Relaxed structures from a DFT study of interstitial H near the interface of monoclinic ZrO2(001) on amorphous SiO2

They can include metastable forms and reference structures, such as a clean host or a free molecule. Learned potentials proposed many of the starting structures, and made any amorphous part.

A periodic cell (HO178Si39Zr50, charge +1), relaxed in r2SCAN:
268
Lattice="11.5549 0 0 0.1303 11.6515 0 0 0 26.6745" pbc="T T T"
O 0.557 4.114 0.046
O 10.6 1.849 0.099
O 2.91 8.703 0.088
O 8.03 8.916 0.104
O 3.484 11.41 0.065
O 1.193 6.799 0.208
O 6.215 4.185 0.303
O 2.804 2.289 0.498
O 9.759 5.343 0.547
O 0.609 9.382 0.493
O 7.513 0.275 0.61
Zr 5.744 11.485 0.657
O 5.496 7.062 0.769
Zr 3.566 6.819 0.979
Zr 10.096 9.078 0.977
Zr 0.807 2.25 1.231
Zr 7.835 4.523 1.224
Zr 9.202 0.787 1.391
Zr 4.775 3.207 1.383
Zr 2.442 10.179 1.543
Zr 0.154 5.626 1.584
Zr 6.886 8.044 1.66
O 1.215 0.316 1.789
O 8.392 2.714 1.821
O 3.668 4.92 1.775
O 5.933 9.809 1.9
O 10.76 7.422 2.033
O 5.519 1.464 2.375
O 10.213 10.783 2.415
O 7.815 6.212 2.465
O 0.925 3.81 2.557
O 3.326 8.441 2.583
O 8.704 8.728 2.733
O 10.915 1.755 2.76
O 6.359 4.045 2.837
O 1.743 6.321 2.825
O 3.909 11.053 2.785
O 3.553 2.86 3.239
O 10.415 5.156 3.245
O 8.189 0.555 3.285
O 1.257 9.811 3.276
O 5.937 7.637 3.504
Zr 0.227 0.002 3.676
Zr 7.211 2.313 3.704
Zr 2.66 4.647 3.725
Zr 9.589 7.028 3.728
Zr 4.894 9.427 3.762
Zr 4.015 1.061 4.03
Zr 1.801 8.004 4.135
Zr 8.753 10.392 4.098
Zr 10.952 3.385 4.163
Zr 6.383 5.735 4.171
O 1.965 0.776 4.444
O 4.376 5.412 4.514
O 6.732 10.093 4.499
O 8.942 3.035 4.552
O 11.339 7.595 4.609
O 5.907 1.329 5.062
O 1.313 3.661 5.132
O 8.283 5.978 5.136
O 10.634 10.638 5.073
O 3.678 8.314 5.186
O 11.256 1.475 5.38
O 6.674 3.808 5.42
O 9.047 8.451 5.407
O 4.433 10.806 5.38
O 2.1 6.117 5.452
O 3.624 2.085 5.931
O 1.383 9.068 5.941
O 8.357 11.434 5.943
O 10.582 4.446 5.981
O 6.011 6.667 6.08
Zr 1.615 1.749 6.323
Zr 6.351 11.053 6.328
Zr 8.558 4.09 6.381
Zr 3.972 6.405 6.415
Zr 10.956 8.691 6.376
Zr 9.989 0.421 6.733
Zr 5.363 2.773 6.737
Zr 0.783 5.098 6.807
Zr 7.765 7.412 6.801
Zr 3.146 9.727 6.767
O 2.182 11.54 7.092
O 9.096 2.279 7.225
O 4.43 4.579 7.202
O 6.813 9.218 7.169
O 11.437 6.917 7.295
O 6.265 1.071 7.707
O 10.968 10.375 7.687
O 1.659 3.393 7.76
O 8.633 5.721 7.803
O 4.043 8.031 7.814
O 0.117 1.292 8.014
O 7.089 3.654 8.037
O 4.844 10.605 7.983
O 2.481 5.96 8.095
O 9.446 8.261 8.086
O 8.867 0.073 8.561
O 4.303 2.45 8.588
O 2.018 9.365 8.551
O 11.2 4.723 8.668
O 6.702 7.1 8.73
Zr 1.124 11.203 8.924
Zr 7.986 1.893 8.961
Zr 3.348 4.244 9.031
Zr 5.72 8.892 9.004
Zr 10.327 6.578 9.108
Zr 4.758 0.607 9.321
Zr 0.151 2.914 9.423
Zr 7.128 5.262 9.444
Zr 9.446 9.916 9.382
Zr 2.531 7.612 9.493
O 2.754 0.242 9.721
O 7.469 9.592 9.828
O 5.141 4.94 9.934
O 9.709 2.396 10.031
O 0.551 7.123 9.988
O 6.651 0.844 10.333
O 11.342 10.185 10.252
O 2.011 3.202 10.364
O 9.003 5.44 10.438
O 4.451 7.81 10.46
O 0.493 0.967 10.626
O 7.37 3.34 10.583
O 5.192 10.316 10.592
O 2.87 5.633 10.71
O 9.781 7.95 10.814
O 4.366 1.647 11.127
O 2.116 8.909 11.175
O 9.051 11.087 11.213
O 11.321 3.927 11.325
Zr 2.359 1.23 11.578
Zr 9.261 3.78 11.592
O 6.765 6.197 11.626
Zr 4.758 5.978 11.718
Zr 7.121 10.555 11.696
Zr 0.128 8.252 11.78
Zr 6.186 2.223 11.851
Zr 10.878 11.507 11.859
Zr 3.857 9.552 11.968
Zr 1.57 4.633 12.104
O 2.991 11.239 12.424
Zr 8.474 7.119 12.508
O 7.618 8.872 12.505
O 5.059 3.877 12.595
O 1.49 6.9 12.65
O 11.103 9.852 12.784
O 2.579 2.914 12.918
O 7.319 0.696 12.996
O 7.741 3.086 13.093
O 4.01 7.799 13.094
O 9.779 1.596 13.233
O 9.443 4.971 13.19
O 5.497 10.653 13.156
O 0.601 0.663 13.301
O 10.587 7.103 13.293
O 3.33 5.45 13.372
Si 4.032 3.119 13.63
O 4.816 1.613 13.687
O 0.474 4.793 13.734
Si 2.74 6.938 13.681
H 10.58 1.696 13.783
Si 8.224 1.749 13.854
Si 10.683 5.613 14.04
Si 5.042 0.068 14.33
O 1.582 9.883 14.355
O 8.166 6.998 14.487
Si 0.818 11.339 14.587
O 3.88 3.526 15.141
O 2.284 7.461 15.149
O 3.917 11.147 15.122
O 10.857 11.083 15.157
O 6.134 0.262 15.495
O 8.136 1.775 15.459
O 10.494 5.393 15.633
Si 1.621 8.862 15.639
O 9.058 9.173 15.682
O 1.503 0.364 15.83
Si 8.33 7.724 15.91
O 11.637 8.746 16.111
Si 10.436 9.854 16.149
Si 6.819 1.403 16.404
Si 2.929 11.196 16.388
O 6.87 7.905 16.55
O 5.91 2.735 16.601
Si 4.526 3.603 16.608
O 2.508 9.659 16.751
O 4.717 5.177 16.886
O 9.163 6.947 17.089
Si 10.375 5.883 17.173
O 3.458 0.324 17.623
O 3.417 2.985 17.597
O 0.212 6.575 17.619
O 10.295 10.459 17.621
O 4.64 7.75 17.742
O 7.167 0.774 17.84
Si 6.144 8.37 17.901
O 6.357 9.964 17.982
Si 4.235 6.203 18.052
O 10.128 4.729 18.321
O 2.661 6.081 18.302
Si 3.057 1.669 18.453
O 1.487 1.596 18.785
Si 7.043 11.152 18.845
Si 1.211 6.453 18.88
Si 10.104 10.716 19.195
O 6.714 7.758 19.303
O 5.056 5.709 19.35
O 8.499 10.79 19.477
O 10.746 0.426 19.584
O 3.995 1.728 19.748
O 1.288 7.85 19.666
Si 10.82 4.433 19.795
O 0.637 5.297 19.854
Si 0.365 1.471 19.955
O 10.807 9.517 20.029
O 5.951 11.446 19.996
O 11.183 2.892 20.061
Si 6.217 6.48 20.161
O 7.463 5.501 20.408
O 1.803 10.251 20.526
Si 0.71 9.039 20.567
Si 4.82 0.795 20.772
O 9.867 4.859 21.032
O 1.156 1.015 21.317
O 3.664 0.02 21.64
O 5.838 1.75 21.571
Si 8.392 5.02 21.64
O 5.543 6.87 21.592
Si 2.192 11.348 21.675
O 5.282 4.248 22.069
O 0.56 8.572 22.115
O 7.793 3.595 22.203
Si 6.283 3.027 22.433
Si 5.096 5.745 22.67
O 8.362 6.181 22.797
O 1.73 10.694 23.108
O 3.596 5.866 23.193
Si 0.765 9.41 23.481
O 6.09 2.502 23.962
O 6.056 5.877 23.97
O 10.889 9.886 24.042
Si 7.465 6.628 24.087
O 7.224 8.206 24.319
O 10.225 0.693 24.391
O 1.717 4.72 24.409
O 11.351 2.991 24.468
O 8.382 10.48 24.547
O 3.559 1.44 24.634
Si 3.235 5.193 24.629
O 1.361 8.457 24.644
O 10.79 5.512 24.815
Si 9.908 10.852 24.863
Si 4.831 2.444 24.952
O 4.154 3.903 25.007
Si 0.34 4.377 25.111
Si 11.2 1.613 25.253
Si 7.378 9.472 25.335
O 8.219 6.056 25.416
O 1.143 1.056 25.706
O 3.467 6.228 25.796
Si 9.781 6.242 25.842
O 6.037 10.255 25.759
Si 2.776 1.087 26.014
O 10.229 7.755 26.068
Si 1.409 8.28 26.243
O 5.264 1.84 26.414
O 10.059 10.854 26.485

A periodic cell (HO178Si39Zr50, charge +1), relaxed in r2SCAN:
268
Lattice="11.5549 0 0 0.1303 11.6515 0 0 0 26.6745" pbc="T T T"
O 0.557 4.114 0.043
O 10.599 1.848 0.094
O 2.91 8.705 0.088
O 8.03 8.918 0.1
O 3.485 11.412 0.064
O 1.196 6.798 0.212
O 6.21 4.188 0.3
O 2.803 2.291 0.497
O 9.758 5.341 0.546
O 0.607 9.382 0.495
O 7.511 0.276 0.605
Zr 5.743 11.485 0.654
O 5.497 7.066 0.76
Zr 3.569 6.821 0.975
Zr 10.095 9.079 0.976
Zr 0.805 2.251 1.228
Zr 7.832 4.525 1.219
Zr 9.2 0.789 1.389
Zr 4.773 3.209 1.383
Zr 2.442 10.18 1.543
Zr 0.153 5.626 1.584
Zr 6.885 8.046 1.656
O 1.214 0.318 1.788
O 8.389 2.716 1.816
O 3.667 4.925 1.775
O 5.931 9.812 1.897
O 10.759 7.423 2.031
O 5.517 1.466 2.373
O 10.212 10.785 2.414
O 7.812 6.215 2.458
O 0.924 3.811 2.555
O 3.324 8.441 2.582
O 8.702 8.73 2.729
O 10.913 1.756 2.757
O 6.356 4.046 2.833
O 1.738 6.321 2.83
O 3.908 11.054 2.784
O 3.551 2.862 3.236
O 10.415 5.159 3.243
O 8.187 0.557 3.281
O 1.257 9.813 3.276
O 5.932 7.638 3.497
Zr 0.226 0.004 3.674
Zr 7.21 2.316 3.701
Zr 2.659 4.65 3.726
Zr 9.589 7.031 3.725
Zr 4.893 9.429 3.761
Zr 4.015 1.064 4.028
Zr 1.8 8.006 4.136
Zr 8.751 10.395 4.096
Zr 10.953 3.387 4.16
Zr 6.38 5.738 4.166
O 1.964 0.777 4.443
O 8.942 3.039 4.546
O 4.375 5.411 4.517
O 6.731 10.096 4.496
O 11.337 7.6 4.608
O 5.906 1.332 5.059
O 1.313 3.665 5.131
O 8.28 5.982 5.126
O 10.633 10.64 5.073
O 3.677 8.318 5.186
O 11.256 1.478 5.376
O 6.673 3.811 5.416
O 9.046 8.456 5.402
O 4.431 10.81 5.378
O 2.101 6.121 5.454
O 3.623 2.092 5.928
O 1.382 9.073 5.941
O 8.356 11.439 5.939
O 10.582 4.452 5.975
O 6.009 6.674 6.07
Zr 1.615 1.749 6.32
Zr 6.349 11.061 6.325
Zr 8.558 4.096 6.375
Zr 3.971 6.409 6.416
Zr 10.954 8.7 6.374
Zr 9.987 0.426 6.732
Zr 5.362 2.778 6.735
Zr 0.782 5.102 6.807
Zr 7.763 7.418 6.792
Zr 3.144 9.733 6.768
O 2.183 11.544 7.095
O 9.096 2.284 7.22
O 4.44 4.588 7.21
O 6.81 9.224 7.162
O 11.442 6.926 7.291
O 6.265 1.079 7.705
O 10.97 10.383 7.69
O 1.659 3.396 7.759
O 8.629 5.73 7.784
O 4.041 8.036 7.815
O 0.119 1.296 8.01
O 7.09 3.658 8.031
O 4.843 10.615 7.979
O 2.481 5.962 8.098
O 9.447 8.271 8.082
O 8.867 0.08 8.557
O 4.302 2.454 8.586
O 2.02 9.37 8.557
O 11.198 4.727 8.663
O 6.686 7.102 8.715
Zr 1.121 11.206 8.931
Zr 7.989 1.901 8.959
Zr 3.348 4.248 9.036
Zr 5.719 8.899 8.992
Zr 10.333 6.595 9.098
Zr 4.762 0.617 9.324
Zr 0.17 2.914 9.412
Zr 7.113 5.268 9.425
Zr 9.449 9.928 9.39
Zr 2.529 7.614 9.498
O 2.756 0.253 9.724
O 7.472 9.583 9.819
O 9.716 2.404 10.022
O 5.136 4.93 9.954
O 0.553 7.125 9.993
O 6.665 0.856 10.326
O 11.344 10.182 10.26
O 2.021 3.199 10.362
O 8.982 5.489 10.4
O 4.459 7.806 10.465
O 0.489 0.972 10.625
O 7.363 3.373 10.583
O 5.196 10.318 10.58
O 2.869 5.636 10.716
O 9.792 7.962 10.818
O 4.394 1.652 11.139
O 2.121 8.899 11.182
O 9.039 11.103 11.209
O 11.334 3.939 11.307
Zr 9.293 3.836 11.532
Zr 2.358 1.21 11.59
O 6.762 6.203 11.64
Zr 4.765 5.981 11.728
Zr 7.106 10.547 11.681
Zr 0.139 8.258 11.791
Zr 6.211 2.225 11.855
Zr 10.878 11.509 11.881
Zr 3.882 9.524 11.969
Zr 1.585 4.629 12.115
O 3.049 11.224 12.411
Zr 8.487 7.134 12.499
O 7.635 8.885 12.501
O 5.126 3.831 12.693
O 1.501 6.902 12.674
O 11.11 9.855 12.808
O 2.598 2.911 12.897
O 7.117 0.653 13.045
O 8.082 2.846 12.965
O 9.407 5.035 13.149
O 4.033 7.768 13.097
O 0.7 0.604 13.248
O 5.487 10.545 13.166
O 10.6 7.127 13.303
O 3.338 5.431 13.369
O 9.663 0.853 13.623
O 4.752 1.537 13.724
Si 4.034 3.056 13.658
O 0.445 4.796 13.712
Si 2.759 6.92 13.692
Si 8.214 1.537 13.889
Si 10.661 5.624 14.027
Si 5.187 11.64 14.325
H 10.058 0.345 14.415
O 1.637 9.836 14.357
O 8.189 7.039 14.488
Si 0.951 11.328 14.555
O 3.972 10.995 15.14
O 3.807 3.484 15.155
O 2.333 7.433 15.175
O 10.995 11.081 15.226
O 6.109 0.2 15.53
O 8.013 1.797 15.468
O 10.465 5.389 15.619
Si 1.665 8.832 15.657
O 9.11 9.213 15.678
O 1.627 0.373 15.784
Si 8.364 7.763 15.905
O 0.122 8.714 16.117
Si 10.5 9.83 16.189
Si 6.738 1.379 16.429
Si 2.997 11.158 16.399
O 5.806 2.688 16.64
Si 4.442 3.577 16.624
O 6.909 7.952 16.55
O 2.503 9.649 16.792
O 4.663 5.151 16.876
O 9.204 6.991 17.084
Si 10.383 5.884 17.159
O 3.513 0.317 17.62
O 3.33 2.982 17.624
O 0.242 6.54 17.59
O 4.659 7.728 17.716
O 10.342 10.439 17.654
O 7.123 0.773 17.868
Si 6.15 8.369 17.898
Si 4.239 6.19 18.05
O 6.31 9.965 18.002
O 10.119 4.745 18.319
O 2.674 6.095 18.347
Si 3.042 1.636 18.461
O 1.476 1.487 18.789
Si 1.207 6.457 18.881
Si 7.011 11.144 18.863
Si 10.086 10.709 19.222
O 5.088 5.689 19.327
O 6.724 7.752 19.294
O 8.478 10.767 19.463
O 10.7 0.43 19.621
O 1.251 7.868 19.645
O 3.981 1.718 19.754
Si 10.819 4.434 19.786
O 0.624 5.314 19.862
Si 0.35 1.45 19.962
O 11.212 2.895 20.019
O 5.938 11.431 20.032
O 10.778 9.519 20.076
Si 6.229 6.472 20.152
O 7.478 5.5 20.41
O 1.781 10.254 20.537
Si 0.693 9.039 20.58
Si 4.803 0.791 20.788
O 9.869 4.827 21.036
O 1.131 1.015 21.336
O 5.82 1.75 21.582
Si 8.397 5.009 21.644
O 5.54 6.865 21.575
O 3.642 0.023 21.655
Si 2.172 11.349 21.688
O 5.28 4.249 22.066
O 0.566 8.554 22.123
O 7.789 3.588 22.204
Si 6.277 3.027 22.436
Si 5.095 5.748 22.662
O 8.37 6.171 22.799
O 1.715 10.689 23.119
O 3.595 5.871 23.187
Si 0.757 9.399 23.488
O 6.09 2.507 23.967
O 6.057 5.884 23.96
O 10.877 9.872 24.041
Si 7.469 6.628 24.085
O 7.233 8.207 24.313
O 10.233 0.687 24.385
O 1.715 4.726 24.405
O 11.354 2.99 24.464
O 8.378 10.488 24.545
O 3.558 1.442 24.633
Si 3.233 5.198 24.624
O 1.357 8.45 24.65
O 10.787 5.509 24.813
Si 9.906 10.851 24.86
Si 4.829 2.448 24.954
O 4.151 3.906 25.002
Si 0.34 4.377 25.108
Si 11.202 1.61 25.249
Si 7.377 9.474 25.331
O 8.217 6.055 25.418
O 1.144 1.054 25.706
O 3.467 6.233 25.791
Si 9.78 6.239 25.842
O 6.034 10.253 25.755
Si 2.776 1.088 26.014
O 10.229 7.753 26.069
Si 1.408 8.279 26.248
O 5.261 1.843 26.414
O 10.059 10.854 26.482

A periodic cell (HO178Si39Zr50, net moment 1 μB), relaxed in r2SCAN:
268
Lattice="11.5549 0 0 0.1303 11.6515 0 0 0 26.6745" pbc="T T T"
O 0.55 4.109 0.047
O 10.599 1.839 0.095
O 2.903 8.702 0.091
O 8.024 8.91 0.101
O 3.483 11.407 0.061
O 1.19 6.792 0.211
O 6.214 4.187 0.292
O 2.797 2.287 0.492
O 9.751 5.338 0.54
O 0.6 9.377 0.499
O 7.507 0.266 0.608
Zr 5.736 11.482 0.674
O 5.488 7.064 0.763
Zr 3.561 6.818 0.987
Zr 10.088 9.073 0.985
Zr 0.802 2.243 1.236
Zr 7.831 4.517 1.223
Zr 9.196 0.781 1.396
Zr 4.776 3.208 1.386
Zr 0.149 5.62 1.592
Zr 2.439 10.175 1.551
Zr 6.881 8.036 1.665
O 1.212 0.311 1.784
O 8.389 2.707 1.81
O 3.664 4.918 1.766
O 5.933 9.804 1.897
O 10.753 7.416 2.026
O 5.514 1.456 2.363
O 10.209 10.774 2.412
O 7.808 6.206 2.458
O 0.922 3.802 2.556
O 3.323 8.434 2.583
O 8.699 8.722 2.731
O 10.91 1.747 2.756
O 6.352 4.036 2.825
O 1.74 6.314 2.827
O 3.913 11.048 2.774
O 3.553 2.859 3.229
O 10.414 5.153 3.24
O 8.189 0.552 3.283
O 1.259 9.809 3.278
O 5.931 7.633 3.499
Zr 0.223 -0.001 3.684
Zr 7.21 2.312 3.706
Zr 2.657 4.643 3.734
Zr 9.587 7.026 3.736
Zr 4.893 9.425 3.77
Zr 4.012 1.059 4.031
Zr 1.8 7.999 4.149
Zr 8.749 10.387 4.108
Zr 10.954 3.379 4.17
Zr 6.379 5.729 4.174
O 1.962 0.772 4.433
O 8.943 3.033 4.537
O 4.373 5.405 4.509
O 6.729 10.092 4.49
O 11.337 7.594 4.603
O 5.905 1.328 5.046
O 1.316 3.662 5.128
O 8.281 5.979 5.122
O 10.635 10.637 5.073
O 3.681 8.315 5.188
O 11.259 1.476 5.375
O 6.674 3.806 5.396
O 9.049 8.451 5.402
O 4.43 10.807 5.372
O 2.103 6.118 5.454
O 3.619 2.086 5.911
O 1.383 9.06 5.942
O 8.355 11.425 5.943
O 10.583 4.445 5.971
O 6.009 6.657 6.069
Zr 1.616 1.74 6.329
Zr 6.345 11.05 6.336
Zr 8.555 4.086 6.38
Zr 3.971 6.4 6.429
Zr 10.953 8.694 6.386
Zr 9.984 0.424 6.749
Zr 5.362 2.772 6.731
Zr 0.782 5.094 6.819
Zr 7.762 7.407 6.806
Zr 3.149 9.723 6.782
O 6.804 9.208 7.149
O 2.179 11.531 7.081
O 9.094 2.282 7.211
O 4.436 4.582 7.203
O 11.445 6.921 7.289
O 6.256 1.073 7.683
O 10.975 10.369 7.689
O 1.658 3.384 7.752
O 8.637 5.713 7.778
O 4.043 8.019 7.817
O 0.122 1.286 8.005
O 7.065 3.653 8.001
O 4.846 10.599 7.973
O 2.482 5.946 8.107
O 9.448 8.265 8.082
O 8.894 0.085 8.561
O 4.288 2.444 8.552
O 2.025 9.358 8.558
O 11.204 4.725 8.659
O 6.7 7.091 8.717
Zr 1.119 11.196 8.934
Zr 7.985 1.911 8.981
Zr 3.351 4.232 9.047
Zr 5.733 8.888 9.012
Zr 10.334 6.595 9.108
Zr 4.762 0.616 9.32
Zr 0.165 2.907 9.422
Zr 7.12 5.235 9.43
Zr 9.446 9.928 9.409
Zr 2.542 7.605 9.517
O 2.754 0.235 9.696
O 7.473 9.603 9.795
O 9.738 2.395 10.027
O 5.137 4.907 9.959
O 0.557 7.115 9.999
O 6.696 0.807 10.268
O 11.358 10.176 10.27
O 2.014 3.201 10.358
O 8.986 5.501 10.393
O 4.471 7.797 10.468
O 0.502 0.965 10.622
O 7.404 3.367 10.551
O 5.182 10.322 10.576
O 2.875 5.626 10.735
O 9.798 7.977 10.811
O 4.356 1.668 11.085
O 2.137 8.873 11.189
O 9.061 11.118 11.215
O 11.333 3.945 11.305
Zr 9.283 3.838 11.531
Zr 2.389 1.191 11.574
O 6.758 6.189 11.651
Zr 7.077 10.649 11.666
Zr 4.774 5.92 11.757
Zr 0.145 8.259 11.795
Zr 6.228 2.145 11.888
Zr 10.894 11.515 11.887
Zr 3.914 9.496 11.98
Zr 1.578 4.615 12.124
O 7.597 8.899 12.447
O 3.049 11.185 12.391
Zr 8.457 7.184 12.483
O 5.106 3.805 12.71
O 1.496 6.899 12.692
O 11.127 9.857 12.819
O 2.578 2.889 12.901
O 8.107 2.831 12.963
O 7.192 0.602 13.148
O 9.389 5.044 13.144
O 4.045 7.726 13.103
O 5.486 10.501 13.205
O 0.729 0.591 13.253
O 10.591 7.139 13.299
O 3.317 5.403 13.398
O 9.736 0.921 13.655
O 4.707 1.477 13.702
Si 4.022 3.014 13.65
O 0.425 4.797 13.714
Si 2.76 6.9 13.7
Si 8.259 1.55 13.921
Si 10.64 5.632 14.011
Si 5.191 11.613 14.341
H 10.116 0.402 14.435
O 1.657 9.821 14.369
O 8.188 7.061 14.491
Si 0.977 11.316 14.554
O 3.801 3.419 15.16
O 2.346 7.422 15.19
O 4.003 10.938 15.184
O 11.029 11.076 15.247
O 8.041 1.817 15.504
O 6.089 0.242 15.558
O 10.449 5.394 15.611
Si 1.669 8.817 15.664
O 9.111 9.23 15.697
O 1.661 0.367 15.779
Si 8.367 7.775 15.904
O 0.121 8.694 16.112
Si 10.516 9.827 16.191
Si 6.749 1.409 16.44
Si 3.006 11.136 16.415
Si 4.439 3.573 16.616
O 6.912 7.956 16.56
O 5.829 2.728 16.664
O 4.62 5.159 16.844
O 2.483 9.637 16.818
Si 10.376 5.886 17.146
O 9.205 7.002 17.09
O 3.507 0.301 17.644
O 3.341 2.978 17.637
O 0.243 6.527 17.583
O 4.654 7.734 17.71
O 10.368 10.423 17.666
O 7.117 0.793 17.885
Si 6.144 8.378 17.896
Si 4.23 6.194 18.029
O 6.304 9.975 18.002
O 10.112 4.746 18.314
O 2.672 6.107 18.366
Si 3.042 1.631 18.465
O 1.473 1.494 18.791
Si 1.197 6.458 18.879
Si 7.006 11.154 18.86
Si 10.085 10.709 19.224
O 5.098 5.679 19.291
O 6.709 7.763 19.299
O 8.476 10.771 19.455
O 10.696 0.435 19.621
O 1.224 7.871 19.642
O 3.973 1.716 19.767
Si 10.81 4.436 19.779
O 0.615 5.316 19.863
Si 0.347 1.453 19.961
O 11.206 2.897 20.02
O 5.936 11.427 20.038
Si 6.217 6.47 20.137
O 10.764 9.53 20.103
O 7.468 5.503 20.404
O 1.775 10.251 20.54
Si 0.682 9.04 20.587
Si 4.799 0.787 20.793
O 9.858 4.827 21.029
O 1.127 1.014 21.335
O 5.818 1.744 21.588
Si 8.387 5.015 21.639
O 5.511 6.853 21.555
O 3.638 0.016 21.66
Si 2.166 11.347 21.69
O 5.266 4.243 22.062
O 0.568 8.548 22.128
O 7.778 3.596 22.202
Si 6.268 3.027 22.438
Si 5.082 5.743 22.655
O 8.364 6.183 22.787
O 1.709 10.688 23.12
O 3.586 5.868 23.189
Si 0.752 9.397 23.493
O 6.055 5.886 23.943
O 6.086 2.51 23.969
O 10.869 9.871 24.035
Si 7.464 6.634 24.078
O 7.221 8.21 24.311
O 10.228 0.683 24.386
O 1.711 4.72 24.409
O 11.35 2.984 24.467
O 8.372 10.483 24.547
O 3.556 1.443 24.632
Si 3.227 5.198 24.631
O 1.352 8.451 24.654
O 10.784 5.504 24.811
Si 9.9 10.846 24.863
Si 4.825 2.448 24.959
O 4.15 3.908 24.998
Si 0.335 4.371 25.114
Si 11.2 1.603 25.253
Si 7.368 9.474 25.339
O 8.217 6.056 25.402
O 1.142 1.041 25.694
O 3.463 6.237 25.792
Si 9.778 6.239 25.84
O 6.028 10.254 25.759
Si 2.773 1.083 26.014
O 10.225 7.752 26.062
Si 1.402 8.275 26.255
O 5.259 1.843 26.415
O 10.056 10.846 26.481
